{"compound": "Eu3YP4O16", "space_group": "Cm, monoclinic", "method": "DFT (r2SCAN)", "band-gap shift per unit pressure [meV/GPa]": 10.4, "calculated band gap volume deformation potential [eV]": -1.35, "d ln M/d ln V": 0.19, "incompressibility K [GPa]": 129}